Simulation summary

compound, symmetry, theory, calculated band gap Eg [eV]
monoclinic TaMoS2Se2, P2/m, HSEsol, 0.00
B3PN2, Cmcm, vdW-DF, 0.85